Calculated properties

Formula & System & Functional & Remark & W 4f7/2 core-level binding energy (CLBE, Fermi-level reference, aligned to one measured peak) [eV] & Binding energy offset of the tungsten 4f7/2 photoemission peak from the substrate's own peak [eV] \\
\hline
W(110)-(2×1)-O (θ = 1/2, 3-fold hollow sites) & surface W atom (bonded to O and 10 W, and to Cl of the adsorbate; 1.2 Å below the adsorbate-free surface's top heavy atom; one of 3 alike) beside the adsorbed product of the step HfCl4 → HfCl3* + Cl*, adsorbed at a surface density of 0.88 × 10¹⁴ per cm² & PBEsol ΔSCF on r2SCAN+rVV10 geometries & its lab check passed, but had no case like this; the product may have lower forms & 31.58 & 0.19 \\